Calculated properties

GeSiN2O [P21], (001) surface, 19.3 Å film / PBEsol / electron affinity (EA): 3.74 eV